Calculated properties

Within PET-MAD-S 1.6 (machine-learned potential), RuSeTe in Pmn2_1, orthorhombic is found to have an E_form of -0.45 eV per atom. C14 HfAl2 in P63/mmc (-1.6% biaxial strain in the (0001) plane) was studied in DFT (PBE), where its V/N equals 17.0 A^3/atom.